DFT results

formula & space group & system & method & remark & conduction-band effective mass [m_0] \\
\hline
Li$_2$CdSiTe$_4$ & P1 & - & DFT-PBEsol & - & 0.97 \\
chloranil (C$_6$Cl$_4$O$_2$) & - & (001)-plane biaxial strain: -1.5% & r2SCAN+D3(BJ) & doubtful & 3.52 \\
La$_2$AgP$_2$O & C2/m & - & DFT-r2SCAN & - & 0.32 \\
KTlZn2P2 & P-3m1 & - & DFT-PBEsol & - & 0.31 \\
MgGaAlSe$_2$STe & P1 & - & DFT-HSE06 & - & 0.24 \\
Rb2KNaCu2Sb2 & Pm & - & DFT-r2SCAN & - & 0.49 \\
Sr$_3$GeO & Pnma & (001)-plane biaxial strain: -0.75% & DFT-PBEsol & doubtful: the gap is so narrow that the bands may be inverted & 0.11 \\
C$_7$Br$_9$N & Fdd2 & - & r2SCAN+D3(BJ) & doubtful & 3.49 \\